Formula & Space group & System & Theory & Migration energy for three-dimensional diffusion [eV] \\
\hline
GeSi$_{3}$Ti$_{2}$ & C222$_{1}$, orthorhombic & Si vacancy (v$_{Si}$) diffusion, path: the easiest that leads in all three directions & r2SCAN on a learned potential's paths & 0.78 \\
beta-BFe & Pnma, orthorhombic & B vacancy (v$_{B}$) diffusion, path: the easiest that leads in all three directions & r2SCAN on a learned potential's paths & 2.53 \\
strontium tin arsenide Sr$_{5}$Sn$_{2}$As$_{6}$ & Pbam, orthorhombic & interstitial As diffusion, path: the easiest that leads in all three directions & r2SCAN+rVV10 on a learned potential's paths & 1.54 \\
barium niobium oxide BaNb$_{2}$O$_{6}$ & Pbam, orthorhombic & interstitial Ba diffusion, ion charge: 2, path: the easiest that leads in all three directions & r2SCAN on a learned potential's paths & 3.71 \\
Mn5Ga3 & Cmmm & Mn migration by the vacancy mechanism, path: the easiest that leads in all three directions & r2SCAN on a learned potential's paths & 1.23 \\
geikielite (MgO$_{3}$Ti) & - & O vacancy (v$_{O}$) diffusion, ion charge: -2, path: the easiest that leads in all three directions & r2SCAN on a learned potential's paths & 1.35 \\
BaGe4O9 & P321 & Ba migration by the interstitial mechanism, charge: 2, path: the easiest that leads in all three directions & r2SCAN on a learned potential's paths & 3.31 \\
barium aluminum germanide Ba$_{3}$AlGe$_{2}$ & Pnma, orthorhombic & Ba vacancy (v$_{Ba}$) diffusion, path: the easiest that leads in all three directions & r2SCAN on a learned potential's paths & 0.77 \\
indium tungsten oxide In$_{6}$WO$_{12}$ & R$\bar{3}$, rhombohedral & O vacancy (v$_{O}$) diffusion, ion charge: -2, path: the easiest that leads in all three directions & r2SCAN on a learned potential's paths & 0.98 \\
3R-Se$_{2}$Ta & - & Se vacancy (v$_{Se}$) diffusion, ion charge: -2, path: the easiest that leads in all three directions & r2SCAN+rVV10 on a learned potential's paths & 3.11 \\
NdCo2B2 & I4/mmm & B migration by the interstitial mechanism, path: the easiest that leads in all three directions & r2SCAN on a learned potential's paths & 2.02 \\
ilmenite NiO$_{3}$Ti & - & O vacancy (v$_{O}$) diffusion, ion charge: -2, path: the easiest that leads in all three directions & r2SCAN+U on a learned potential's paths & 1.30 \\
gallium aluminum oxide GaAlO$_{3}$ & R32, rhombohedral & Al vacancy (v$_{Al}$) diffusion, ion charge: 3, path: the easiest that leads in all three directions & r2SCAN on a learned potential's paths & 1.99 \\
tin bromide SnBr$_{2}$ & Pnma, orthorhombic & Br vacancy (v$_{Br}$) diffusion, ion charge: -1, path: the easiest that leads in all three directions & r2SCAN+rVV10 on a learned potential's paths & 0.41 \\
α-O$_{8}$V$_{2}$Zn$_{3}$ & - & Zn vacancy (Va$_{Zn}$) diffusion, ion charge: 2, path: the easiest that leads in all three directions & r2SCAN on a learned potential's paths & 1.14 \\
SnNb2O6 & C2/c & O migration by the vacancy mechanism, charge: -2, path: the easiest that leads in all three directions & r2SCAN on a learned potential's paths & 1.78 \\
C$_{2}$F$_{5}$LaN$_{4}$Sr$_{3}$ & Cm, monoclinic & Sr vacancy (v$_{Sr}$) diffusion, ion charge: 2, path: the easiest that leads in all three directions & r2SCAN on a learned potential's paths & 2.01 \\
MgCdTe2 & Pmc21 & Te migration by the interstitial mechanism, path: the easiest that leads in all three directions & r2SCAN+rVV10 on a learned potential's paths & 0.52 \\
TaZn2 & P63/mmc & Zn migration by the interstitial mechanism, path: the easiest that leads in all three directions & r2SCAN on a learned potential's paths & 0.83 \\
potassium gold antimonide K$_{2}$AuSb & Cmcm, orthorhombic & interstitial K diffusion, ion charge: 1, path: the easiest that leads in all three directions & r2SCAN+rVV10 on a learned potential's paths & 0.43 \\
thallium mercury chloride TlHg$_{5}$Cl$_{11}$ & C2/m, monoclinic & Cl vacancy (v$_{Cl}$) diffusion, ion charge: -1, path: the easiest that leads in all three directions & r2SCAN+rVV10 on a learned potential's paths & 1.02 \\
orthorhombic LaLuO$_{3}$ & - & La vacancy (v$_{La}$) diffusion, ion charge: 3, path: the easiest that leads in all three directions & r2SCAN on a learned potential's paths & 3.29 \\
lithium tantalum niobium oxide Li$_{4}$TaNb$_{3}$O$_{12}$ & R3, rhombohedral & Li vacancy (v$_{Li}$) diffusion, ion charge: 1, path: the easiest that leads in all three directions & r2SCAN on a learned potential's paths & 1.37 \\
barium niobium oxide Ba$_{2}$Nb$_{2}$O$_{7}$ & Cmc2$_{1}$, orthorhombic & Ba vacancy (v$_{Ba}$) diffusion, ion charge: 2, path: the easiest that leads in all three directions & r2SCAN on a learned potential's paths & 3.24 \\